DFT results

compound	symmetry	method	result
MnIn	P4/mmm	r2SCAN meta-GGA	density of states within about 0.4 eV of the Fermi level 0.601 states/eV per atom; spin polarisation near the Fermi level -42.72 %; highest zone-centre vibration of the computed cell 209.6 cm⁻¹; largest spin moment on one atom 3.975 μB
CoAl₂	Fm3̄m	DFT-LDA	density of states within about 0.4 eV of the Fermi level 0.578 states/eV per atom